Simulation summary

Compound, Symmetry, System, Method, Remark, Result
bilayer of α-In2Se3-type Al2Se3 (fourfold side up) on α-In2Se3-type Al2Se3 (fourfold side down) sliding from AbBcA BcAaB to AbBcA CaBbC stacking, -, "stacking notation starts at the bottom, capitals mark anions", r2SCAN+rVV10, not checked against measurements, cell parameter a (kept at the isolated-layer value) 3.748 Å; magnitude of the electrostatic potential drop across a lone α-In2Se3-type Al2Se3 layer on this lattice 1.949 V; interlayer binding energy (in AbBcA BcAaB stacking) 15.81 meV/Å²; peak interlayer shear stress (out of AbBcA BcAaB stacking) 306 MPa
clean Ti(0001), -, "ordered monolayer of the thiol C12H26S (R-SH → RS* + ½ H2, R = dodecyl)", rev-vdW-DF2, "this kind of calculation missed its lab check; r2SCAN+rVV10's magnetism here may be an artefact; at one density or more, without spin, though the layer may be magnetic", SAM packing density with the lowest energy per adsorbate (3.85 vs 4.49 vs 5.39) 3.85 molecules/nm²
zinc-blende GaP, -, "Zn–Cd complex (Zn_Ga–Cd_Ga), charge -1, spin 1/2, about Cs symmetry, nucleus: Zn with 4 P at 2.34 to 2.39 Å, part of the defect, 2.36 Å from the atom with the most spin", PBEsol on HSE06 geometries, -, ⁶⁷Zn quadrupolar coupling constant C_Q 10.6 MHz; spin density integrated over the atom's Voronoi cell 0.027 electrons
self-trapped holes (a peroxide at charge +2) in amorphous In-Ga-Zn oxide (In:Ga:Zn = 2:1:3), -, -, HSE06, "a learned potential made the glass; not checked against measurements, and a related check on crystals missed", standard deviation of the transition level ε(+2/0) over sites at the valence band maximum 0.18 eV
single Cu atom adsorbed on Ag(110), -, -, PBEsol, the same calculation in r2SCAN+rVV10 missed its lab check on barriers, activation energy for adatom hopping along the easiest direction 0.298 eV; second-lowest directional hopping barrier for surface diffusion 1.264 eV; exchange-mechanism migration barrier of the adatom at the surface 0.329 eV
amorphous oxide of In and Ga in the atomic ratio 1:5, -, "O atom (bonded to 2 In and 2 Ga at 1.88 to 2.65 Å), sample 5, generated by quenching, no defect introduced", r²SCAN, such values missed their lab check; a learned potential made the glass, ¹⁷O NMR quadrupolar coupling parameter C_Q 2.45 MHz; quadrupolar asymmetry parameter η_Q 0.27
4H-CSi, P63mc, "interstitial Pt, 4H polytype, charge -2, atom: Pt with 3 C at 2.03 to 2.38 Å and 5 Si at 2.15 to 2.57 Å, part of the defect", r2SCAN ΔSCF, "such values missed their lab check, which had only other elements", "Pt 4f core-level binding energy shift relative to interstitial Pt in charge state 0 -1.30 eV; initial-state component of the Pt 4f XPS chemical shift, referenced to the platinum interstitial in the 0 charge state -1.31 eV; final-state contribution to the Pt 4f core-level shift relative to interstitial Pt in charge state 0 0.01 eV"
w-AlN, -, "vacancy–B complex (V_N–B_Al), spin magnetic moments of 0 and 1 μB in charge states +1 and 0, respectively", HISS, "such barriers missed their lab check, and real ones can be far lower", classical barrier for electron capture at charge state +1 (configuration-coordinate diagram) 0.19 eV; Marcus barrier for electron capture in charge state +1 0.04 eV
clean Ru(10-10), -, "ordered monolayer of the carboxylic acid C9H18O2 (R-COOH → RCOO* + ½ H2, R = octyl)", optB88-vdW on rev-vdW-DF2 geometries, "not checked against measurements; a small difference, which magnifies errors", reaction energy per additional molecule as coverage goes from 3.49 to 4.36 nm⁻² (negative if favourable) -3.1 eV
gas-phase ligand exchange Rh(EtCp)(CO)2 + Al(CH3)3 → Rh(CH3)(CO)2 + Al(EtCp)(CH3)2, -, -, r2SCAN-D4 on a saddle from the learned potential OrbMol-v2, not checked against measurements; DFT didn't confirm this saddle, electronic energy of the transition state for step 2 of 2 on the singlet pathway relative to the separated reactants 24.6 kJ mol⁻¹
sinoite (N2OSi2), -, "Si monovacancy, ground-state configuration in each charge state", r²SCAN, a doubtful state; the supercell may bias an open shell's anisotropy; not checked against measurements, "strain derivative of the defect formation energy, dE_f/dε, for biaxial tension in the (001) plane, q = +1, E_F at the VBM 362 meV/%; strain derivative of the defect formation energy under uniaxial tension along [100], charge state +1, Fermi level at the VBM 42 meV/%"
"reconstructed a-InGaZnO4 surface with OH, where Cl has displaced OH at 3.4 per square nanometre", -, "recoil ejection of Zn from the surface, kick along the outward normal to the Zn atom, which has 3 Zn-O and 1 Zn-Cl bonds to the surface and lies 1.79 Å below the highest atom, 1.16 nm² cell at 0 K, one trajectory after a recoil of 14.59 eV, the departing fragment being the kicked atoms with any ligands that hung on them, less any that have broken away", r2SCAN molecular dynamics, a learned potential made the glass, kinetic energy associated with the fragment's normal velocity at 192.41 fs 1.23 eV